Calculated properties

- argutite (germanium(IV) oxide), cadmium at the germanium position (CdGe), ground-state configuration in each charge state: DD-r2SCAN (remark: the supercell may bias an open shell's anisotropy; not checked against measurements) slope of the formation energy with tensile biaxial strain in the (001) plane (charge -1, Fermi level at the valence band top) -295 meV/%, slope of the formation energy with tensile strain under uniaxial stress along [100] (charge -1, Fermi level at the valence band top) -77 meV/%
- thermally activated (plasma-free) ALD of TaSi2 on TaSi2(10-12) with Si termination, half-cycles in the order Ta(CH3O)5, SiH2Cl2, doses: 10 Pa for 2 s then 100 Pa for 10 s, with 5 s purges: a mean-field microkinetic model on r2SCAN+rVV10//rev-vdW-DF2 (worse than guessing on published processes) (remark: this model missed its lab check; growth from the precursor alone may be false; the model has no sink for the precursor's carbon, so any that stays limits growth; some by-products' volatility is assumed; saturation is unsure, as dense layers rebuild the surface; no growth of TaSi2, with solid SiC favoured; that may be false, as this functional puts deposition too far uphill) net Si growth per cycle (100 °C) 0.00 atoms/nm², net Ta growth per cycle (100 °C) 0.00 atoms/nm², net Si growth per cycle (200 °C) 0.00 atoms/nm², net Ta growth per cycle (200 °C) 0.00 atoms/nm²
- reaction Ni(EtCp)2* + H* → Ni(EtCp)* + EtCpH* on Ni/Si-terminated NiSi(010) (axes b < a < c), EtCpH: 1-ethylcyclopentadiene: harmonic transition-state theory on r2SCAN+rVV10//rev-vdW-DF2 (remark: the same calculation in rev-vdW-DF2 missed its lab check on barriers; the path may rise further; only an estimate, as no saddle converged) log10 of the forward rate constant in s⁻¹ (200 °C, per site at unit coverages) -0.4, log10 of the forward rate constant in s⁻¹ (300 °C, per site at unit coverages) 2.1, log10 of the forward rate constant in s⁻¹ (400 °C, per site at unit coverages) 3.9, log10 of the backward rate constant in s⁻¹ (300 °C, per site at unit coverages) -20.7
- SiC (P63mc), W on Si's site at the C core of the basal 30° Shockley partial, 4H polytype, Burgers vector 1/3⟨1-100⟩, line along ⟨11-20⟩, glide plane (0001), core structure: glide set, with its core atoms paired along the line, one defect per 12.3 Å of line: DFT (r2SCAN) (remark: not checked against measurements) transition level above the bulk valence band (+1/0, at the core) 1.01 eV, transition level above the bulk valence band (0/-1, at the core) 1.69 eV, transition level above the bulk valence band (+2/+1, in the bulk) 0.76 eV, transition level above the bulk valence band (+1/0, in the bulk) 1.34 eV
- single nickel adatom at the B-type step edge, with its triangular microfacet, on ruthenium (0001): transition-state theory on RPBE with PBEsol's prefactor (remark: the same calculation in r2SCAN+rVV10 missed its lab check on barriers; the prefactor is assumed, and may be tenfold off) rate per path of descending the step by exchange (25 °C) 0.00055 s⁻¹, rate per path of descending the step by exchange (100 °C) 0.82 s⁻¹, rate per path of descending the step by exchange (250 °C) 3400 s⁻¹, rate per path of descending the step by exchange (400 °C) 340000 s⁻¹
- amorphous HfO2 on an amorphous InGaZnO4 substrate, In atom (bonded to 5 O at 2.03 to 2.26 Å; 3.2 Å from the defect's centre; 0.2 Å into the amorphous InGaZnO4 from the interface) at an O vacancy (charge +2; 1.9 Å into the amorphous HfO2 from the interface) in a stack: hybrid DFT (HSE06) (remark: one small model of the interface; includes a wider rearrangement of the stack; atoms move off their sites; the defect has rebonded away from its first site) intrinsic-atomic-orbital (IAO) charge of In (ground state) 1.20 e
- silanol-terminated SiO2 (α-cristobalite, (101) face) with 4.9 single ≡Si–OH sites per nm², O atom (in C6H18N3O3Zr; bonded to 2 O; accepting an H bond from O) of the adsorbed product of the step O-Zr(NMe2)3* + O3 → O-Zr(NMe2)2(NMeCH2-OOOH)* (earlier: Zr(NMe2)4 binds at O-H and loses NMe2 as HNMe2), adsorbed at an areal density of 0.61/nm²: r2SCAN on r2SCAN+rVV10 geometries (remark: the product may have lower forms; less sure, as electrons probably drifted into a level that the hole pulls down) Bader charge of O (with the core hole, counting its charge) -0.03 e, adsorbate's gain of Bader electrons with the core hole (which overstates the charge transfer) 0.12
- the reaction 1/3 [CuI]3(g) + SiH(CH3)3(g) → Cu(s) + SiI(CH3)3(g) + 1/2 H2(g): ωB97M-V with measured sublimation enthalpies (remark: this method missed its lab check) reaction enthalpy at 298 K -0.60 eV
- bare TiN(100), surface Ti atom (bonded to 5 N, and to Si of the adsorbate; 0.1 Å below the adsorbate-free surface's top heavy atom) beside reacted SiMeCl3 (split into CH3Cl2Si (on Ti) and Cl (on Ti)), coverage 0.86 per nm²: RPBE ΔSCF on r2SCAN+rVV10 geometries (remark: its lab check passed, but had no case like this; its calibration, in a metal, may not carry over; other products may be lower) core-level Ti 2p3/2 binding energy (from the Fermi level, calibrated to one measured line) 454.75 eV
- the reaction NiCp(NO)* → Ni(Cp)* + NO* on Al/Ni-terminated NiAl(110) precovered with 10.7 H per nm², 0.94 nm² cell: harmonic transition-state theory on r2SCAN+rVV10//rev-vdW-DF2 (remark: the same calculation in rev-vdW-DF2 missed its lab check on clean surfaces' barriers; the layer rearranges into a higher form than its reference, and a lower one may exist; the barrier may be too high, as the path starts above the reactants' lowest state; may be too fast, as any rise to the separated fragments isn't counted) log10 of the forward rate constant in s⁻¹ (200 °C) 2.6, log10 of the forward rate constant in s⁻¹ (300 °C) 4.4, log10 of the forward rate constant in s⁻¹ (400 °C) 5.7
- freestanding Hf0.5Zr0.5O2 membrane with (101) faces and 8 cation layers, derived from the polar oIII polymorph (Pca2_1), polar axis c, Hf and Zr in alternate planes, with 1 × (3 O replaced by 2 N) on each face per 37 Å² cell, faces named by its polarization as cut: PBEsol on r2SCAN+rVV10 geometries (remark: not checked against measurements; the film left that phase as it relaxed, and what it became depends on the search; the bare film is only metastable) energy change from the bare film (per 3 O replaced by 2 N, taking up NH3 and giving off H2O, negative if favorable) 3.643 eV
- aqueous SiF3-OSi(OH)3 + HF reaction (Si–O cleavage, SiO2 cluster model), 2 additional explicit water molecules, 1 M etchant, associative mechanism: ωB97M-V/SMD//B3LYP-D4 (remark: this method missed its lab check) electronic energy of the product complex relative to the separated reactants -54.9 kJ/mol